Computed values

## bare MgO(100), reaction WF6 → WF5* + F* (dissociative adsorption), 1.41 nm² cell
r2SCAN+rVV10 results
W-O internuclear distance across the new bond in the optimized product structure: 1.71 Å
F-Mg internuclear distance across the new bond in the optimized product structure: 2.24 Å